Calculations on ScTa3Fe8 (P3m1) (spins ferromagnetic) with PBE (remark: doubtful) yield a magnetic moment of 0.85 μB per atom. With PBE, we obtain for SrSi6N8 (Imm2, no. 44) (remark: doubtful: it includes the strain energy of another functional's geometry) a heat of formation of -1.03 eV per atom. With HSE06, we obtain for a freestanding sheet of ordered SnSe1.5Te0.5 (remark: doubtful: the step to a band edge, which was taken from another method's bands, may not hold here) a computed band gap of 0.43 eV. With MACE-MPA-0 (machine-learned potential), we obtain for Co2Cu3 (R-3m) (remark: without LO-TO splitting) a highest optical phonon frequency at Γ of 235 cm⁻¹. With PBE0@PBE, we obtain for defect chalcopyrite CdAl2Te4 (I-4, no. 82) (+2% axial strain along [100] at fixed cross-section) a computed minimum vertical band gap of 2.873 eV. Calculations on ordered W1.5Mo1.5BP (Amm2, no. 38) ((001)-plane biaxial strain: -1%) with PET-MAD-S 1.6 (machine-learned potential) yield an atomic volume of 12.6 A^3/atom. Calculations on Ti2ZrMoSi4 (Pm) with LDA yield a mean density of states in a window of roughly ±0.2 eV centred on EF of 0.577 states/eV per atom. With r2SCAN, we obtain for NbSi6C7 (R3m, no. 160) ((0001)-plane biaxial strain: -1%) a lattice strain perpendicular to the (0001) planes of 0.284 %. Calculations on ordered Al0.5In0.5 (P4/mmm, no. 123) with PBE (remark: without LO-TO splitting) yield a highest optical phonon frequency at Γ of 194 cm⁻¹. With HSE06@PBE, we obtain for Cd2ZnS2Se (P3m1) (+2.25% biaxial strain in the (0001) plane) a computed band gap of 1.65 eV. With r2SCAN, we obtain for Na2Ti3VO9 (C2/m, no. 12) a magnetic moment of 0.07 μB per atom. With PBE0+D3(BJ), we obtain for rock-salt aluminum nitride (at 3 gigapascals) a computed band gap of 6.92 eV. Experiment gives AlN (P63mc) at ambient pressure a band gap of 6.28 eV.